Calculated properties

Formula  Space group  Case  Method  Remark  Formation energy [eV per atom]  measured
MgLaPd4In2  R-3m  -  PET-OMAD-S (machine-learned potential)  -  -0.69  -
Ta3IrRh2  P4/mmm, no. 123  -  HSE06  doubtful: it includes the strain energy of another functional's geometry  -0.65  -
Pd6CuAl2  Fmmm, no. 69  -  r²SCAN+D3(BJ)  -  -0.63  -
Hf2ZrS3Se3  P31m, no. 157  -  rev-vdW-DF2  doubtful: it includes the strain energy of another functional's geometry  -1.59  -
CdBiS2Cl  C2/m, no. 12  -  PET-OMAD-S (machine-learned potential)  -  -0.68  -
K2Ni4TeSe3  Amm2, no. 38  -  GGA-PBEsol  -  -0.49  -
Ti3Co2RuSi3  Amm2, no. 38  -  SCAN  doubtful: it includes the strain energy of another functional's geometry  -0.81  -
USn3  Pm-3m, no. 221  -  HSE06  not the ground state; doubtful: it includes the strain energy of another functional's geometry  -0.35  formation enthalpy = -96.6 kJ/mol (298 K)
Hf4ZrS4Se6  Cm, no. 8  freestanding sheet, 1L  r²SCAN+D3(BJ)  -  -1.60  -
HfZr5Al2N2  Amm2  -  HSE06  -  -1.08  -
TiNb3C2As2  P3m1  -  OFR2  doubtful: it includes the strain energy of another functional's geometry  -0.86  -
MgTi2Sn  P4/mmm, no. 123  -  GGA-PBEsol  -  -0.21  -
Co3PtCu8Al2  Pm, no. 6  -  MACE-MPA-0 (machine-learned potential)  -  -0.05  -
Zr2Ge  I4/mcm, no. 140  -  PET-MAD-S 1.6 (machine-learned potential)  -  -0.80  -
Pu2TaRh9  P-3m1, no. 164  -  GGA-PBEsol  -  -0.33  -
Ta4Ni3PtSi4  P-43m, no. 215  -  GGA-PBEsol  -  -0.36  -